Computed values

Within HSE06, an O self-interstitial paired with a Ti-on-In substitution (O(i)–Ti(In)) in cubic indium oxide (charge +2, spin 1/2, on the In site with 6 O at a mean 2.19 Å, about C1 symmetry, nucleus: In with 6 O at 2.13 to 2.24 Å, 4.94 Å from the atom with the most spin) (remark: the sign means little, as η is near 1) is found to have a quadrupole coupling eQVzz/h of ¹¹⁵In of 91.5 MHz and a field-gradient asymmetry η of 0.97.
A Mg-on-Zn substitution paired with a Li-on-Zn substitution (Mg(Zn)–Li(Zn)) in IGZO (P2/m) (Ga and Zn ordered in rows, charge 0, spin 1/2, about C1 symmetry, nucleus: In with 6 O at 2.14 to 2.26 Å, 3.11 Å from the atom with the most spin) was studied in PBEsol on HSE06 geometries, where its quadrupole coupling eQVzz/h of ¹¹⁵In equals 203 MHz and its net spin on the atom (in its Voronoi cell) equals -0.002 electrons.
Within PBEsol on HSE06 geometries, an In-on-Ga substitution paired with a Ca-on-Ga substitution (In(Ga)–Ca(Ga)) in monoclinic gallium oxide (charge 0, spin 1/2, on the Ga site with 6 O at a mean 2.00 Å and the Ga site with 6 O at a mean 2.00 Å, about C1 symmetry, nucleus: In with 6 O at 2.08 to 2.21 Å, part of the defect, 5.03 Å from the atom with the most spin) is found to have a quadrupole coupling eQVzz/h of ¹¹⁵In of 133 MHz and a net spin on the atom (in its Voronoi cell) of 0.000 electrons.
An In-on-Hf substitution paired with an In-on-Hf substitution (In(Hf)–In(Hf)) in baddeleyite-type hafnium oxide (charge -1, spin 1/2, about C1 symmetry, nucleus: In with 7 O at 2.11 to 2.31 Å, part of the defect, 2.19 Å from the atom with the most spin, mean of 2 alike) was studied in DD-PBE0 on HSE06 geometries (remark: this charge is never the stable one), where its quadrupole coupling eQVzz/h of ¹¹⁵In equals 103 MHz and its net spin on the atom (in its Voronoi cell) equals -0.004 electrons.
Within DD-PBE0 on HSE06 geometries, a Sb-on-Sn substitution paired with an In-on-Sn substitution (Sb(Sn)–In(Sn)) in tetragonal rutile tin dioxide (charge +1, spin 1/2, about Cs symmetry, nucleus: In with 6 O at 2.10 to 2.28 Å, part of the defect, 2.28 Å from the atom with the most spin) is found to have a quadrupole coupling eQVzz/h of ¹¹⁵In of 214 MHz and a net spin on the atom (in its Voronoi cell) of -0.004 electrons.